Simulation summary

PBEsol run on MoCo₃N₄(221) slab [P-43m, cubic], nonmagnetic calculation finished: surface energy = 1.26 J/m2
r2SCAN run on Al₆MgAs₄Te₄(210) slab [F-43m, cubic] (remark: perhaps lowered by a distortion) finished: surface energy = 0.69 J/m2
r2SCAN run on Sr₃N₂(01-15) slab [R-3c, rhombohedral] finished: surface energy = 0.79 J/m2
r2SCAN run on Sr₃BaSi₂(120) slab [Pmn2₁, orthorhombic] finished: surface energy = 0.67 J/m2
r2SCAN run on AlPtY₂(001) slab [Amm2, orthorhombic] finished: surface energy = 0.91 J/m2
r2SCAN run on CrInO₃(10-14) slab [R3c, rhombohedral] (remark: may be polar) finished: surface energy = 1.83 J/m2
PBEsol run on Be₃Fe₄Si(211) slab [I4/mcm, tetragonal] finished: surface energy = 2.73 J/m2
r2SCAN run on Ni₂BaGe(001) slab [Pmmn, orthorhombic], nonmagnetic calculation finished: surface energy = 0.54 J/m2
r2SCAN run on Rh6BeAl5 [P4/mmm], (113) surface finished: surface energy = 2.24 J/m2
r2SCAN run on Be15SiB2C6 [Imm2], (112) surface (remark: may be polar) finished: surface energy = 2.09 J/m2
PBEsol run on MoLaN₃(02-21) slab [R3c, rhombohedral] finished: surface energy = 1.36 J/m2
r2SCAN run on LiMn2Zn [F-43m], (221) surface finished: surface energy = 1.28 J/m2
r2SCAN run on Sc₃SiB₄(11-21) slab [P-6m2, hexagonal] finished: surface energy = 2.08 J/m2
r2SCAN+rVV10 run on SbAs(0001) slab [R-3m, rhombohedral] finished: surface energy = 0.19 J/m2
r2SCAN run on Pd₃NiAgSe₄(121) slab [P2₁, monoclinic], nonmagnetic calculation finished: surface energy = 0.69 J/m2
r2SCAN+rVV10 run on K2AsSe3 [C2/m], (010) surface finished: surface energy = 0.26 J/m2
r2SCAN run on A-type La₂O₃(01-11) slab finished: surface energy = 0.76 J/m2
r2SCAN+rVV10 run on Hg₂AuRh₃Y₂(100) slab [P-4m2, tetragonal] finished: surface energy = 1.49 J/m2
r2SCAN run on Al₂ZnS₄(101) slab [I-4, tetragonal] (remark: may be polar) finished: surface energy = 0.65 J/m2
r2SCAN run on GaVTi₂(10-12) slab [P-6m2, hexagonal] finished: surface energy = 2.04 J/m2
r2SCAN run on Ru₃Mn(20-21) slab [P6₃/mmc, hexagonal] finished: surface energy = 2.67 J/m2
r2SCAN run on AlCo₄Mn₃(100) slab [Im-3m, cubic] finished: surface energy = 2.26 J/m2
r2SCAN run on Ni₄CaSi₄(100) slab [I4/m, tetragonal], nonmagnetic calculation (remark: perhaps lowered by a distortion) finished: surface energy = 1.28 J/m2
r2SCAN run on ZrTiCr2Ge2 [P21/m], (10-1) surface finished: surface energy = 1.89 J/m2